Within LDA, InVO3 (space group P63/mmc) (remark: doubtful: it includes the strain energy of another functional's geometry) is found to have a formation energy of -1.84 eV/atom.